Crystal	Symmetry	System	Method	Remark	Surface energy [J/m2]
Ba3SiI2	Fddd, orthorhombic	(010)-oriented surface, t_film = 10.4 Å	r²SCAN+rVV10+SOC	doubtful: it includes the strain energy of another functional's geometry	0.37
SrHN	Cmcm, orthorhombic	(001)-oriented surface, t_film = 10.8 Å	HSE06 hybrid DFT	-	0.30
Pb3SeTe2	Immm	(001) surface, 6.7 Å film	DFT (PBEsol)	-	0.50
Ti2MoNi	P4/mmm	(110) surface, 6.6 Å film	optB88-vdW	doubtful: it includes the strain energy of another functional's geometry	2.40
AlNi2Hf2Sb	I-42d, tetragonal	(010)-oriented surface, t_film = 10.5 Å	PET-OMat-S (machine-learned potential)	-	1.81
ZnRu5Ta4	P4/mmm, tetragonal	(110)-oriented surface, t_film = 8.9 Å	DFT-LDA	doubtful: it includes the strain energy of another functional's geometry	2.69
NbVO4	P2/c, monoclinic	(001)-oriented surface, t_film = 5.0 Å	HSE06 hybrid DFT	-	1.18
Au3Ba2	R-3m, rhombohedral	(10-11)-oriented surface, t_film = 12.2 Å	r²SCAN+SOC	-	0.68